First-principles data

| Compound | Symmetry | Case | Method | Result |
|---|---|---|---|---|
| rhombohedral Mn3PtN | R-3m, No. 166 | P = 4 GPa | r2SCAN | net magnetization 0.00 μB/atom |
| LiSbS2 | R-3m | +2% uniaxial strain along [11-20] | PBEsol | c 18.42 Å; ρ 4.010 g/cm^3; nearest-neighbor distance averaged over all atoms 2.674 Å; distance from antimony to the closest atom in its first coordination shell 2.734 Å; longest Sb–neighbour distance in the first coordination sphere 2.747 Å; mean ε_trans -0.520 % |
| W2S3Se | P-3m1 | P-3m1 order with 5% unlike pairs | HSE06@PBE | calculated energy band gap 1.26 eV |
| monoclinic KSbSe2 | P2/c, No. 13 | under biaxial strain of -3% in the (100) plane | PET-MAD-S 1.6 (machine-learned potential) | softest optical mode frequency at q = 0 (negative if unstable) 24.06 cm⁻¹ |